Computed values

Ba4 Ge3 O10 (#5) / r2SCAN / magnetic moment 0.00 μB/atom